Formula	Space group	Theory	Result
Na3Bi(BO3)2	P2_1/c	r²SCAN	shear modulus 29 GPa; E 74 GPa
LiGaGe2N4	I-4	a calculation of effective masses (r2SCAN on HSE06's structure, without spin-orbit coupling)	minimum directional electron effective mass 0.24 m_e; heaviest principal electron mass 0.25 m_e; electron density-of-states effective mass 0.24 m_e; splitting between the lowest and next conduction bands at the conduction band minimum 0.97 eV; minimum CB to CB+1 separation ΔE_min around the CBM 0.91 eV; splitting between the spin-up and spin-down conduction band minima 0.00 eV